Calculated properties

According to RPBE//rev-vdW-DF2, MoH2Cp2* → MoH2(Cp)* + (Cp)* on Mo(110) precovered with 11.4 O per nm² (slab area 1.75 × 10⁻¹⁴ cm² per cell) (remark: the layer has a lower arrangement that the search missed; the barrier may be far too high, as the path may not begin at the reactant's lowest pose; the saddle has no imaginary mode on a rigid slab; the layer rearranges into a higher form than its reference, and a lower one may exist) has a transition-state level on the energy profile, with the gas-phase reactant as zero of 1.09 eV.
At the r2SCAN+rVV10//rev-vdW-DF2 level, the reaction N2H4* → NH2NH* + H* on Rh(211) precovered with 2.8 CH2CHCH2 per nm² (1.07 nm² cell) (remark: the same calculation in rev-vdW-DF2 missed its lab check on clean surfaces' barriers; any barrier to entering the layer is left out; the slab's lower magnetic state isn't used) shows a transition-state level on the energy profile, with the gas-phase reactant as zero of -0.74 eV.
At the r2SCAN+rVV10//rev-vdW-DF2 level, the reaction Co(EtCp)2* → Co(EtCp)* + (EtCp)* on Si-terminated CoSi2(111) precovered with 5.4 Cl per nm² (slab area 1.49 × 10⁻¹⁴ cm² per cell) (remark: the same calculation in rev-vdW-DF2 missed its lab check on clean surfaces' barriers; the saddle has no imaginary mode on a rigid slab; any barrier to entering the layer is left out; DFT didn't follow the whole path; the saddle is mainly another motion than the bond's breaking) shows a transition-state level on the energy profile, with the gas-phase reactant as zero of -0.18 eV.
At the optB88-vdW//rev-vdW-DF2 level, the reaction Ir(EtCp)(chd)* → Ir(cyclo[CH2CHCHCHCHCH])(EtCp)* + H* on Ir(111) precovered with 3.7 NH per nm² (1.61 nm² cell, chd: 1,3-cyclohexadiene) (remark: the same calculation in rev-vdW-DF2 missed its lab check on clean surfaces' barriers; the layer has a lower arrangement that the search missed; the search may have missed a lower arrangement of the layer; any barrier to entering the layer is left out) shows a transition-state level on the energy profile, with the gas-phase reactant as zero of -0.11 eV.
At the rev-vdW-DF2 level, the reaction HCOOH* → HCOO* + H* on Ru(0001) precovered with 2.9 PF3 per nm² (1.02 nm² cell) (remark: this method missed its lab check on clean surfaces' barriers; any barrier to entering the layer is left out) shows a transition-state level on the energy profile, with the gas-phase reactant as zero of -0.60 eV.
According to r2SCAN+rVV10//rev-vdW-DF2, the reaction MoO2Br2* → MoO2Br* + Br* on Si-terminated Mo3Si(110) precovered with 5.9 I per nm² (1.35 nm² cell) (remark: the same calculation in rev-vdW-DF2 missed its lab check on clean surfaces' barriers; the barrier may be far too high, as the path may not begin at the reactant's lowest pose; the layer rearranges into a higher form than its reference, and a lower one may exist; only an estimate, as no saddle converged) has a transition-state level on the energy profile, with the gas-phase reactant as zero of -0.41 eV and a TS energy shift, covered minus clean surface, gas-referenced of 2.64 eV.
According to rev-vdW-DF2, SiH2I2(ads) → SiHI2(ads) + H(ads) on Si-terminated PtSi(011), axes b < a < c, at an I precoverage of 6.3 nm⁻² (slab area 1.58 × 10⁻¹⁴ cm² per cell) (remark: this method missed its lab check on clean surfaces' barriers) has a transition-state level on the energy profile, with the gas-phase reactant as zero of 1.43 eV.
At the RPBE//rev-vdW-DF2 level, the cleavage of SiHCl3* into SiHCl2* and Cl* on the (111) face of Ni/Si-terminated NiSi predosed with 0.6 iPr-dad per square nanometre (1.54 nm² cell, iPr-dad: 1,4-diisopropyl-1,4-diazabutadiene) (remark: the path may rise further; any barrier to entering the layer is left out; only an estimate, as no saddle converged) shows a transition-state level on the energy profile, with the gas-phase reactant as zero of 0.73 eV.
At the RPBE//rev-vdW-DF2 level, SiHCl3(ads) → SiCl3(ads) + H(ads) over O-precovered (12.3 per nm²) Ru/Si-terminated RuSi(110) of the CsCl type (slab area 0.97 × 10⁻¹⁴ cm² per cell) (remark: the layer has a lower arrangement that the search missed; the barrier may be too high, as the path starts above the reactants' lowest state; the surface itself rearranges; counts from the reactant's rearranged layer; the top may be too high, as its layer is in a higher form than the reactant's; the search may have missed a lower arrangement of the layer; may include a further rebuilding of the surface) shows a transition-state level on the energy profile, with the gas-phase reactant as zero of 2.48 eV.
According to optB88-vdW//rev-vdW-DF2, the reaction Al(CH3)2(Cp)* → Al(CH3)2* + (Cp)* on Al-terminated Ni2Al3(10-11) (remark: the same calculation in rev-vdW-DF2 missed its lab check) has a transition-state level on the energy profile, with the gas-phase reactant as zero of -1.84 eV.
According to rev-vdW-DF2, Cu(hfac)(cod)(ads) → Cu(cyclo[CCH2CH2CHCHCH2CH2CH])(hfac)(ads) + H(ads) on Al-terminated θ-CuAl2(001) bearing 3.8 C2H5 per square nanometre (1.83 nm² cell, cod: 1,5-cyclooctadiene, hfac: hexafluoroacetylacetonate) (remark: this method missed its lab check on clean surfaces' barriers; the barrier may be too high, as the path starts above the reactants' lowest state; the surface itself rearranges; the layer rearranges into a higher form than its reference, and a lower one may exist) has a transition-state level on the energy profile, with the gas-phase reactant as zero of -0.98 eV.
At the r2SCAN+rVV10//rev-vdW-DF2 level, the reaction Ru(acac)2(CO)2* → Ru(acac)(CO)2* + acac* on Al-terminated RuAl(100) precovered with 22.3 Ru per nm² (1.61 nm² cell, acac: acetylacetonate) (remark: the same calculation in rev-vdW-DF2 missed its lab check on clean surfaces' barriers; the program warned about an electronic state; the search may have missed a lower arrangement of the layer; DFT didn't follow the whole path) shows a transition-state level on the energy profile, with the gas-phase reactant as zero of -4.96 eV.